Calculated properties

| compound | space group | system | theory | valence-band deformation potential [eV] |
|---|---|---|---|---|
| FeTiTe | F-43m | temperature: 300, bands: hse06, carriers: holes, doping: 19 | strained cells' levels (r²SCAN, without spin-orbit coupling) | 1.6 |